First-principles data

| compound | symmetry | theory | incompressibility [GPa] |
|---|---|---|---|
| trigonal Y4As2Se3 | P-3m1, No. 164 | r2SCAN+D4 | 38 |
| tetragonal Ta2NbO3 | P4/mmm, No. 123 | DFT-r2SCAN | 275 |
| Co3Ir | C2/m | DFT-r2SCAN | 221 |
| orthorhombic LiH2AsO4 | Pna21, No. 33 | r2SCAN+D4 | 37 |
| Mg3Cu2 | P4132 | DFT (LDA) | 76 |
| monoclinic PdSe2O5 | C2/c, No. 15 | r2SCAN+rVV10 | 29 |
| Nb6Si5 | Ibam | DFT-r2SCAN | 197 |
| monoclinic Ni2GeSi | P21/m, No. 11 | DFT-PBEsol | 168 |
| tetragonal Sr2Fe3CuAs4 | P42/mcm, No. 132 | DFT-r2SCAN | 63 |
| Cs2Cd3Te4 | Ibam | r2SCAN+rVV10 | 20 |
| monoclinic ScHf5S8 | Cm, No. 8 | DFT-r2SCAN | 96 |
| orthorhombic Sc2SiSb | Cmcm, No. 63 | DFT-PBEsol | 83 |
| YGe | Cmcm | DFT-r2SCAN | 70 |
| cubic Y4CuTe3 | Pm-3m, No. 221 | r2SCAN+rVV10 | 67 |
| cubic Ni3CoO6 | Ia-3, No. 206 | DFT-r2SCAN | 224 |
| Bi2MgS4 | Fd-3m | r2SCAN+rVV10 | 63 |